Calculated properties

At the r²SCAN on HSE06 geometries level, a scandium dopant on a hafnium site (ScHf) in zircon-type HfSiO4 (charge +1, spin 1, about C1 symmetry, nucleus: O with 1 Si at 1.71 Å, 1 Sc at 2.29 Å and 1 Hf at 2.40 Å, with the most spin) (remark: a lower, rearranged state exists; in a test radical the isotropic part was over 25% off the all-electron value) shows an isotropic ¹⁷O hyperfine constant A_iso of -33.5 MHz and a ¹⁷O dipolar hyperfine coupling T (A∥ = a_iso + 2T) of -43.4 MHz.